At the r²SCAN level, the (100) surface of TiGeO4 in I-4m2 (3.7 Å film) shows a computed energy band gap of 4.01 eV.